Compound  Space group  Method  Directional harmonic mean hole mass ⟨1/m_h*⟩⁻¹ [m_0]
Al3B3N5P  Cm  PBEsol  0.535